Computed values

PET-OMAD-S (machine-learned potential) predicts that SrCaAgBi (F-43m) has a formation energy of -0.62 eV per atom.

PET-OMat-S (machine-learned potential) predicts that SrMgZn (P4/nmm) has a formation energy of -0.18 eV per atom.

SCAN+rVV10 gives HfPdGa (P-6m2) a formation energy of -0.79 eV per atom.

DFT (PBEsol) predicts that silver(III) oxide (Fdd2) has a formation energy of -0.04 eV per atom. Experiment gives it a formation enthalpy of 33.91 kJ/mol.